According to WC, MnFe2Co [Pmmm] (-2.25% uniaxial strain along [100]) has a magnetic moment per atom of 2.0 μ_B/atom.
According to PBEsol, NaKCoF4 [I4mm] has a magnetic moment per atom of 0.4 μ_B/atom.
According to r²SCAN, W<sub>4</sub>CoNi [R-3m, no. 166] has a magnetic moment per atom of 0.3 μ_B/atom.
At the PBE level, LiGdOS [P4/nmm, no. 129] shows a magnetic moment per atom of 1.8 μ_B/atom.
According to PBE, Mn<sub>3</sub>TeO<sub>6</sub> [R-3, no. 148] ((0001)-plane biaxial strain: -1%) (remark: not the ground state) has a magnetic moment per atom of 1.5 μ_B/atom.
At the PBE+D3(BJ) level, V<sub>2</sub>S<sub>3</sub>Se [P3m1, no. 156] shows a magnetic moment per atom of 0.0 μ_B/atom.
At the PBE level, Co2OS [P3m1] shows a magnetic moment per atom of 0.5 μ_B/atom.
At the PBEsol0 level, CdMnTe<sub>2</sub> [P3m1, no. 156] (under 1.5 GPa pressure) shows a magnetic moment per atom of 1.2 μ_B/atom.